When Si at the Hf position complexed with a missing O atom in hafnium(IV) oxide (HfO2) in Pca2_1, #29 (charge -3, spin 1/2, on the O site with 3 Hf at a mean 2.10 Å, about C1 symmetry, nucleus: O with 3 Hf at 2.06 to 2.11 Å, 2.93 Å from the atom with the most spin) is calculated with r2SCAN on HSE06 geometries (remark: the electron may be partly the host's own; in a test radical the isotropic part was over 25% off the all-electron value), the isotropic ¹⁷O hyperfine coupling a is -18.0 MHz and the axial ¹⁷O hyperfine coupling b (A∥ = a + 2b) is -1.52 MHz.